With rev-vdW-DF2, we obtain for rhombohedral AlBN2(11-20) [R3m] (7.1-Å-thick slab) an ionization potential of 5.05 eV.